PET-OMat-S (machine-learned potential) run on Cu2AuIn [P4/mmm] finished: formation energy = -0.05 eV per atom
optB88-vdW run on SrPbMgO2ICl [Cm] (remark: doubtful: it includes the strain energy of another functional's geometry) finished: formation energy = -2.22 eV per atom
r2SCAN+rVV10 run on Sc6Se5S [No. 189] (remark: doubtful: it includes the strain energy of another functional's geometry) finished: formation energy = -1.89 eV per atom
DFT (r2SCAN) run on TiTaNbIr [No. 216] finished: formation energy = -0.52 eV per atom
rVV10 run on PdTeSe4 [C2/m] finished: formation energy = -0.07 eV per atom
DFT (r2SCAN) run on LiRuCl6 [No. 148] (remark: not the ground state) finished: formation energy = -0.97 eV per atom
DFT (LDA) run on LiSrAs [No. 129] finished: formation energy = -1.10 eV per atom
r2SCAN+rVV10 run on PbBi2O4 [No. 166] finished: formation energy = -1.17 eV per atom
hybrid DFT (HSE06) run on W2IrNi [No. 123] (remark: doubtful: it includes the strain energy of another functional's geometry) finished: formation energy = -0.01 eV per atom
PET-OMAD-S+D3(BJ) (machine-learned potential) run on Mg2Zn3S5 [Imm2] finished: formation energy = -1.11 eV per atom
r2SCAN+rVV10 run on MgHgSe2 [No. 122] finished: formation energy = -0.82 eV per atom
optB86b-vdW run on Sr2Mg5Ga3 [No. 38] (remark: doubtful: it includes the strain energy of another functional's geometry) finished: formation energy = -0.27 eV per atom